Simulation summary

crystal & space group & system & functional & remark & result \\
\hline
W & Im-3m, no. 229 & monovacancy & LAK + defect scattering theory & spin-orbit coupling would change it & Δρ$_0$/c in the dilute limit 18.3 μΩ cm per at.% \\
a-GaZnO (Ga:Zn = 2:1) & - & Ga atom (bonded to 5 O; 2.75 Å from the defect) at interstitial H (charge +1; as a hydroxyl; nearest metals Ga at 2.4 Å, Zn at 2.5 Å, Zn at 2.5 Å, Ga at 2.7 Å and Ga at 2.8 Å) & r²SCAN & such values missed their lab check; a learned potential made the glass & nuclear quadrupole coupling constant C_Q of ⁷¹Ga -15.0 MHz; EFG asymmetry parameter η 0.51 \\
free-standing (010) slab of polar orthorhombic (Pca21) HfO$_2$ with 6 cation layers & - & polar axis [001], H$_2$O-covered surfaces (3 H$_2$O/26 Å² each) & r2SCAN+rVV10 & not checked against measurements & energy measured from the monoclinic (P21/c) bulk and a reservoir of free H$_2$O at 0 K -106.5 meV per cation; E(parent bulk) − E(monoclinic P21/c bulk) 44.8 meV per cation \\
isolated system of one neutral copper atom and one neutral cesium atom & - & lowest-energy electronic solution found, classical scattering integral over the repulsive part of the pair potential, energy as E$_{CM}$ & scalar-relativistic CCSD(T) & not checked against measurements & momentum-transport cross section for collisions at 100 eV 4.42 Å² \\
the gas-phase dissociative electron attachment e⁻ + ZrOBr → ZrBr⁻ + O & - & - & CCSD(T)//ωB97X-D3(BJ) & not checked against measurements; some of this molecule's thresholds have a large triples correction & minimum energy thermochemically required for the reaction at 0 K 6.73 eV \\
gaseous Ni(dmamp) & - & name: (1-dimethylamino-2-methyl-2-propoxo)nickel & r2SCAN-D4//ωB97X-D3(BJ) & not checked against measurements & VIE 6.28 eV; first adiabatic ionization energy 6.09 eV; vertical electron affinity 0.36 eV \\
aqueous conversion of [ZnF(OH)(H2O)3] (trigonal bipyramidal, singlet) to [ZnF(OH)(H2O)4] (octahedral, singlet) & - & atom balance closed with H2O(liq) & r2SCAN-D4/SMD//B3LYP-D4 with no outer waters & not checked against measurements & standard Gibbs energy change (ΔG°, 25 °C) 9.7 kJ/mol \\
aqueous [Fe(C4H4O6)(H2O)3] & - & octahedral, quintet, ligand bound by 1 alcohol OH and 2 carboxyl O, protonated at alcohol O and coordinated alcohol O; ligand, in any protonation state: L-tartrate & B3LYP-D4/C-PCM with no outer waters & - & harmonic frequency of the highest-energy normal mode 3832 1/cm \\
heavily C-doped Si$_3$Ge (P-4m2) with 2.08% substitution on the Ge sublattice (2.5×10²⁰ cm⁻³) & - & ordered alloy, periodic dopants in charge state q = 0, undoped lattice parameters from r2SCAN, w/o SOC & TASK on r2SCAN geometries & the same calculation in HSE06 missed its lab check & computed change in the gap between the host-like VBM and CBM on doping 0.006 eV \\
Ge-I & - & phosphorus–hydrogen complex (P$_{Ge}$–H$_{i}$), at the measured lattice, charge 0, C3v symmetry, local vibrational mode: the highest of 4, mainly a stretch of Ge-H & r²SCAN & the structure may be metastable in r2SCAN; the neighbours' giving way would lower it by roughly 1% & 1D anharmonic fundamental frequency along this mode 1677 1/cm; first overtone ν$_{02}$ (anharmonic) 3269 1/cm; anharmonic fundamental ν$_{01}$ after H → D isotopic substitution 1209 1/cm; anharmonic isotopic frequency ratio ν_H/ν$_D$ 1.387; relative anharmonic shift from the harmonic wavenumber -5.0 % \\
In-Ga-Zn oxide (amorphous, 3:1:1 metal atomic ratio) & - & O atom (bonded to 4 In at 2.16 to 2.50 Å), no defects, quench #4 & r2SCAN with semicore states & such values missed their lab check; a learned potential made the glass & ¹⁷O quadrupole coupling constant (C_Q) 2.45 MHz \\
pristine Mo(110) & - & reaction Mo(PhEt)2 → C16H19Mo* + H* (by C-H scission; Mo(PhEt)2 = bis(ethylbenzene)molybdenum) at a full inhibitor layer of (dimethylamino)trimethylsilane (bound by SiMe3(NMe2) → SiC5H14N* + ½ H2; 2.0 per nm²), less one molecule per cell,, 1.54 nm² surface unit cell & rev-vdW-DF2//r2SCAN+rVV10 & not checked against measurements & activation barrier from the adsorbed state 0.13 eV \\
bare β-Ga2O3(010) & - & surface Ga atom (bonded to 4 O; 0.7 Å below the adsorbate-free surface's top heavy atom) beside reacted EtSH (split into C2H5S (on Ga) and H (on O)), coverage 0.73 per nm² & HSE06 ΔSCF on r2SCAN+rVV10 geometries & its lab check passed, but had no case like this; the surface is metastable, as it has a lower form; its calibration, in a metal, may not carry over; other products may be lower & binding energy E$_b$ of the gallium 2p3/2 level with respect to the vacuum level of the surface without adsorbates (calibrated to one measured line) 1124.22 eV \\
lone Cu ad-atom directly on GaN(10-10), with no layer in between & - & - & r2SCAN+rVV10 & - & d$_{TS}$(ad–N), shortest, lowest-barrier hop 2.30 angstrom; Δz from the clean surface's topmost atom, at the saddle point of the hop with the lowest activation energy 1.18 angstrom; q$_{Bader}$ at the saddle point of the easiest hop 0.28 e; absolute Hirshfeld spin moment of the adatom at the saddle point of the easiest hop 0.30 μ_B \\
a-InZnO (In:Zn = 1:2) & - & Zn atom (bonded to 3 O; to 4 O without the defect; 2.44 Å from the defect) at an O vacancy (charge 0; the missing O was bonded to 1 In and 3 Zn; nearest metals In at 1.3 Å, Zn at 1.7 Å, Zn at 2.4 Å, Zn at 2.6 Å and Zn at 3.5 Å) & LAK on r2SCAN geometries & such values missed their lab check; a learned potential made the glass & ⁶⁷Zn quadrupole coupling constant (C_Q) 32.8 MHz \\
α-AlF$_3$(01-12) at the pentacoordinated surface site & - & top Al atom (originally bonded to 5 F) carrying 1 Me2amd (the surface has 1 F fewer; Me2amd = N,N'-dimethylacetamidinate), surface unit cell of 1.92 nm² & r2SCAN+rVV10 & - & Bader charge on Al 2.64 e; sum of the Bader charges of the ligands -0.75 e; Al atom outward displacement 0.26 angstrom; minimum bond length of the Al atom to the surface 1.79 angstrom; remaining back-bond count of the Al atom to the surface 5 \\
amorphous Ta2O5 with 4.7 OH per nm² & - & reaction O-H* + MoO2Cl2 → O-MoO2Cl* + HCl at a full inhibitor layer of (dimethylamino)trimethylsilane (bound by SiMe3(NMe2) + H* → SiC3H9* + C2H7N; 3.9 per nm²), less one molecule per cell,, 1.27 nm² cell, gas at 10 Pa & transition-state theory on optB88-vdW//r2SCAN+rVV10 & not checked against measurements; one patch of a glass that a learned potential made; the slab has a lower form; with estimated vibrations & log10 of the net rate per site in s⁻¹ at 250 °C, ignoring competing reactions -0.6; log10 of the net rate per site in s⁻¹ at 400 °C, ignoring competing reactions -0.5; log10 of the net rate per site in s⁻¹ at 550 °C, ignoring competing reactions -0.5 \\
a-InGaO (In:Ga = 3:1) & - & O atom (bonded to 2 In and 1 Ga; to 3 In and 1 Ga without the defect; 2.63 Å from the defect) at an O vacancy holding one H (charge -1; as H on metal; the missing O was bonded to 2 In and 2 Ga; nearest metals Ga at 2.0 Å, In at 2.2 Å, In at 2.4 Å, Ga at 2.5 Å and Ga at 3.3 Å) & LAK on r2SCAN geometries & such values missed their lab check; a learned potential made the glass; it may ionize in a larger cell; metals trap two of the electrons, and in HSE06 such forms are almost never as stable as charge +1; includes a lasting rearrangement of the glass & ¹⁷O quadrupole coupling constant (C_Q) -3.19 MHz \\
fragmentation of an isolated C$_2$F$_5$I molecule into CF$_2$I⁻ and CF$_3$ upon electron attachment & - & parent molecule: pentafluoroiodoethane & ωB97M-V//ωB97X-D3(BJ) & not checked against measurements & minimum energy thermochemically required for the reaction at 0 K 1.38 eV \\
a shorted capacitor of polar (Pca21) Hf0.5Zr0.5O2 (001) between Mo(110) electrodes & - & 8 cation planes thick, ordered alloy, bcc Mo strained to fit the film, abrupt single-domain model, polarization counted from cubic fluorite, with 1/2 N added for each outermost cation at its top interface, polarized away from the top interface & PBEsol on r2SCAN+rVV10 geometries & not checked against measurements & electric field in the film perpendicular to the interfaces (positive in the polarisation direction) 0.1 MV/cm \\
tetragonal (P42/nmc) ZrO$_2$:Y with Y at a cation-site fraction of 12.5% and compensating V_O at an O-site fraction of 3.12% & - & on a (111) polar-phase template at +2% epitaxial strain, in its own energetically favored orientation, one Zr$_{28}$Y$_4$O$_{62}$ quasirandom configuration & r2SCAN+rVV10 & this method missed its lab check; the tetragonal cell is distorted, and is tetragonal only on average; linear only in small fields & orientationally averaged static dielectric constant, clamped cell 44.0; clamped out-of-plane static dielectric constant, with the fourfold axis tilted about 55° from the normal 26.3; smallest eigenvalue of the static ε$_r$ tensor at zero strain change 26.1; second-largest principal static permittivity at constant strain 40.8; largest principal static ε$_r$ at constant strain 65.2 \\
reaction Mo(N(CH3)2)4(g) + 2 SiH3N(CH3)2(g) → MoSi2(s) + 6 HN(CH3)2(g) & - & - & rev-vdW-DF2 & this method missed its lab check, putting depositions too far uphill & ZPE-uncorrected reaction energy (electronic energies only) -2.91 eV; reaction free energy at 200 °C with each gas at 1 bar -4.42 eV; reaction free energy at 300 °C with each gas at 1 bar -4.82 eV; reaction free energy at 400 °C with each gas at 1 bar -5.21 eV \\
H/Al(111) with 29.0 H atoms nm⁻² adsorbed on the originally clean surface & - & surface unit cell of 0.83 nm² & r2SCAN+rVV10 & a rebuilt layer, which a real surface needn't reach & mean Bader charge of lifted surface Al bonded to 4 H from the added atoms, before modification 0.01 e; Al–Al distance prior to modification, averaged over the intact back bonds of a lifted surface Al that ends up bound to 4 added H 2.820 angstrom; ⟨d_Al–Al⟩ of intact back bonds on the modified surface (lifted surface Al bearing 4 added H) 2.721 angstrom \\
α-Al2O3 & R-3c & interstitial O, charge +1, C1 symmetry & HSE06 at r2SCAN's lattice & - & O–O bond length at the defect 1.321 angstrom \\
HfO$_2$/SiO$_2$ on s-Si$_{0.75}$Ge$_{0.25}$(001) (pseudomorphic to Si) & - & model's 6 Ge atoms bonded to four Si in the Si0.75Ge0.25 in a stack & PBEsol on HSE06 geometries & atoms' shifts narrowly missed their lab check; one small model of the interface; the alloy is an ordered stand-in & mean initial-state Ge 2p binding energy shift relative to the average in the Si$_{0.75}$Ge$_{0.25}$ interior -0.06 eV; minimum germanium 2p binding energy shift excluding final-state effects, measured from the average line inside the Si$_{0.75}$Ge$_{0.25}$ -0.20 eV; highest initial-state contribution to the Ge 2p XPS shift from the mean line inside the Si$_{0.75}$Ge$_{0.25}$ 0.03 eV \\
SiBr$_3$CH$_3$(ads) on TaSi$_2$(10-12) with Si termination & - & - & rev-vdW-DF2 & this method missed its lab check & adsorption energy ΔE$_{ads}$ (exothermic negative) -0.52 eV; formation energy relative to CH$_4$(g), SiH$_4$(g), HBr(g) and H$_2$(g) -2.76 eV \\
In-Ga-Zn oxide (amorphous, 1:3:6 metal atomic ratio) & - & Zn atom (bonded to 5 O at 1.90 to 2.19 Å), no defects, quench #3 & r2SCAN with semicore states & such values missed their lab check; a learned potential made the glass & ⁶⁷Zn quadrupole coupling constant (C_Q) 26.6 MHz \\
zinc-blende InAs & F-43m, no. 216 & aluminum atom occupying an indium lattice site & r2SCAN+rVV10 & - & Bader charge on Al for defect charge state q = 0 2.06 e \\
gas-phase dissociative electron attachment e⁻ + Hnacnac → CH3NC(CH3)CHCCH3⁻ + NHMe & - & parent molecule: N,N'-dimethyl-2,4-pentanediimine (enamine) & B2GP-PLYP-D3(BJ)//ωB97X-D3(BJ) & not checked against measurements & minimum energy thermochemically required for the reaction at 0 K 3.23 eV \\
zinc-blende Si$_{0.5}$Ge$_{0.5}$ & - & interstitial gallium, ordered alloy, at the energy minimum of the migration path & GGA-PBEsol & not checked against measurements & relaxation volume for q = +1, E$_F$ at the VBM 17.6 Å^3; relaxation volume (charge state +1, electron reservoir at the CBM) 14.4 Å^3 \\
a-InGaO (In:Ga = 1:1) & - & O atom (bonded to 4 In; to 3 In without the defect; 3.02 Å from the defect) at an O vacancy holding one H (charge -1; as H on metal; the missing O was bonded to 3 In and 1 Ga; nearest metals Ga at 1.7 Å, In at 1.8 Å, In at 2.5 Å, Ga at 3.6 Å and Ga at 3.7 Å) & LAK on r2SCAN geometries & such values missed their lab check; a learned potential made the glass; metals trap two of the electrons, and in HSE06 such forms are almost never as stable as charge +1 & ¹⁷O quadrupole coupling constant (C_Q) -3.14 MHz \\
isolated system of one neutral strontium atom and one neutral tungsten atom & - & state: lowest found, energy reference: free atoms & scalar-relativistic Hartree-Fock & not checked against measurements & interaction energy at a separation of 0.35 Å 9524.3 eV; interaction energy at a separation of 0.4 Å 6539.9 eV; interaction energy at a separation of 0.45 Å 4612.1 eV; interaction energy at a separation of 0.5 Å 3280.2 eV; interaction energy at a separation of 0.6 Å 1719.4 eV; interaction energy at a separation of 0.7 Å 979.4 eV \\